| Formula | Symmetry | Case | Functional | Remark | Result |
|---|---|---|---|---|---|
| RhCo | P4/mmm, #123 | - | PBE | doubtful: a missing or small moment may come from starting with too little spin, or none | density of states within about 0.4 eV of the Fermi level 1.742 states/eV per atom |
| HfNb$_{4}$C$_{2}$N$_{3}$ | R3m, #160 | at 16 GPa | PBEsol | - | volume 10.4 Å³ per atom |
| Y$_{2}$HfNb | Pmm2, #25 | - | PET-MAD-S 1.6 (machine-learned potential) | without LO-TO splitting | highest zone-center phonon 164 cm⁻¹ |
| AlGaZnO$_{4}$ | R3m, #160 | - | PBE | - | density 5.013 g/cm³; mean distance to the nearest neighbour 1.948 Å; lattice constant a 3.156 Å; lattice constant c 26.05 Å; mean distance from the Al site to its 6 nearest neighbours 2.038 Å |